First-principles data

formula & space group & system & functional & remark & result & observed \\
\hline
hexagonal ZnO & P6$_{3}$mc, No. 186 & +0.5% biaxial strain parallel to (11-20) & MS0 & - & calculated electronic band gap 0.9 eV & unstrained ZnO (phase not stated): band gap = 3.37 eV (bulk literature value) \\
tetragonal MoNbAl$_{2}$ & P4/mmm, No. 123 & - & OFR2 & - & enthalpy of formation -0.2 eV per atom & - \\
tetragonal YCo$_{2}$BGe & I4mm, No. 107 & - & DFT-r2SCAN & - & density of states within about 0.2 eV of the Fermi energy 0.452 states/eV per atom; direction-averaged Drude plasma frequency 4.403 eV; Drude plasma frequency for light polarized in the basal plane 3.580 eV; Drude plasma energy ħω_p along the c axis 5.702 eV; directionally averaged resistivity–mean free path product 12.38 10⁻¹⁶ Ω m²; ab-plane ρ × λ 19.01 10⁻¹⁶ Ω m² & - \\
BaCaSiBi & Pmmm & - & PET-OMAD-S (machine-learned potential) & - & incompressibility 38 GPa & - \\
Ta3W4Ti & Pmm2 & - & r2SCAN+rVV10 & - & density of states within about 0.2 eV of the Fermi energy 0.899 states/eV per atom & - \\
cubic Nb$_{2}$VMn & Fm-3m, No. 225 & - & DFT-PBEsol & without LO-TO splitting & highest phonon wavenumber at q = 0 (without LO–TO splitting) 273 cm⁻¹ & - \\
monoclinic ordered CdSiP$_{0.5}$Sb$_{0.5}$As & C2, No. 5 & - & DFT (LDA) & - & lowest optical phonon frequency at Γ (imaginary shown as negative) 47.29 cm⁻¹ & - \\
ZnNi2Sb & Fm-3m & - & optB88-vdW & - & enthalpy of formation -0.1 eV per atom & - \\
tetragonal ordered MgMnSe$_{0.5}$Te$_{1.5}$ & P-4m2, No. 115 & - & PET-OMat-S (machine-learned potential) & not the ground state; without LO-TO splitting & highest phonon wavenumber at q = 0 (without LO–TO splitting) 285 cm⁻¹ & - \\
tetragonal InBN$_{2}$ & P-4m2, No. 115 & -0.75% biaxial strain parallel to (110) & DFT-PBEsol & - & ΔE vs. the undeformed cell 1.344 meV per atom; average in-plane stress (tensile positive) -2.751 GPa & - \\
rhombohedral Te$_{3}$Se$_{5}$O$_{18}$ & R3, No. 146 & - & MACE-MPA-0+D3(BJ) (machine-learned potential) & - & enthalpy of formation -0.9 eV per atom & - \\
trigonal SnS & P3m1, No. 156 & -0.75% biaxial strain parallel to (0001) & DFT (LDA) & doubtful: it relaxed to a cell whose proportions differ from the given one's by over 8% & calculated electronic band gap 0.0 eV & unstrained SnS (orthorhombic, Pnma): band gap = 1.08 eV \\